Calculated properties

When MnZnS2 (space group P3m1) (spins alternating (10-11) planes) is calculated with HSE06, the net magnetization is 0.00 μB per atom.
We ran revTPSS on Sr3MoO6 (space group C2/m) (remark: doubtful: it includes the strain energy of another functional's geometry) and found that its formation enthalpy is -2.61 eV atom⁻¹.
When In₄AlN₃Sb₂ (space group Imm2) is calculated with r2SCAN, the mass density is 6.078 g/cm³, the average nearest-neighbor distance is 2.351 Å, the lattice parameter a is 3.354 Å, the cell parameter along the b axis is 3.452 Å, the c lattice constant is 36.42 Å and the average N-site bond length (4 nearest neighbors) is 2.118 Å.
When MoPd₄ (space group I4/m) ((001) in-plane biaxial strain of +1%) is calculated with PBEsol, the calculated band gap Eg is 0.00 eV.